First-principles data

Q: What does hybrid DFT (HSE06) give for a neutral Sr interstitial in SrCu3O4 (space group P4/mmm) (32-atom cell)?
A: The total magnetization of the cell is 9.992 μ_B and the largest single-site spin moment (m_max) is 0.734 μ_B.

Task: estimate the MS-PBEl result for a neutral Ag vacancy defect (site 1 of 2) in Ag2AlMnS4 (space group I-4) (32-atom supercell) (remark: doubtful: the average over energy may be far from the value at the Fermi level itself, and can even change the other way).
Answer: electronic DOS in a window of about ±0.4 eV centered on the Fermi energy 0.375 states/eV per atom

Task: estimate the hybrid DFT (HSE06) result for a (010)-oriented AgNbRb2S4 surface (space group Fddd) (6.8 Å slab).
Answer: calculated VBM–CBM gap 3.0 eV

Task: estimate the DFT (r2SCAN) result for a (110)-oriented Al5Ni4Ru surface (space group P4/mmm) (8.2 Å slab).
Answer: electronic DOS in a window of about ±0.2 eV centered on the Fermi energy 0.544 states/eV per atom

Task: estimate the DFT (r2SCAN) result for a (100)-oriented AlPd5Zn2 surface (space group I4/mmm) (10.0 Å slab).
Answer: calculated VBM–CBM gap 0.0 eV

Q: What does DFT (PBEsol) give for ScIn2GaN4 (space group C2/m)?
A: The volume is 11 A^3/atom.

Q: What does r2SCAN+D4 give for a neutral O vacancy defect (next to 1 Al and 3 Mg) in AlLuMgO4 (space group R3m) (28-atom cell, chemical potentials of the pure elements)?
A: The formation energy E_f is 7.0 eV.

Task: estimate the DFT (r2SCAN) result for a Cl-on-S substitution (site 1 of 2) in HgS4Te2Zn5 (space group R3) (1 out of 8).
Answer: total magnetization of the cell 0.967 μ_B and largest single-site spin moment (m_max) 0.282 μ_B

Q: What does r2SCAN+rVV10 give for MnPbSc (space group P4/nmm)?
A: The volume is 22 A^3/atom.

Task: estimate the DFT (r2SCAN) result for a (110)-oriented L21 GeMn2Ti surface (6.1 Å slab) (remark: doubtful).
Answer: work function Φ 4.5 eV

Task: estimate the HSE03 result for a (11-20)-oriented AsCuMg surface (space group P3m1) (6.2 Å slab).
Answer: ionization energy 4.7 eV

Task: estimate the DFT (PBEsol) result for BaPd2P4 (space group I4/mmm).
Answer: electronic DOS in a window of about ±0.4 eV centered on the Fermi energy 0.293 states/eV per atom

Q: What does DFT-LDA give for the (001) surface of PbO2 (space group Pnma) (5.6 Å film)?
A: The ionization energy is 7.5 eV.

Task: estimate the DFT-LDA result for I substituting for S (site 2 of 4) in In7GaSe4S4 (space group P3m1) (1 in 12) (remark: doubtful: it includes the strain energy of another functional's geometry).
Answer: substitution energy 1.1 eV

Task: estimate the DFT (PBEsol) result for a (100) film of TaNb8 (about 10 Å thick, with Cr for the outermost Nb).
Answer: mean nearest-neighbor separation 2.683 Å, thickness between the outermost atoms 7.439 Å and distance from a substituent to the closest unsubstituted atom of the slab 2.622 Å

Q: What does B3LYP give for stannite-type CdCu2SnTe4 (remark: doubtful)?
A: The calculated largest eigenvalue gap in the neighborhood of the Fermi level is 0.832 eV.